monoclinic iridium dinitride (0 1 0) [P2₁/c], 7.3 Å film by rMS-RPBEl -> workfunction 4.7 eV
tetragonal AgZn₄ (1 1 0) [I4/m], 4.3 Å film by DFT-LDA -> workfunction 4.4 eV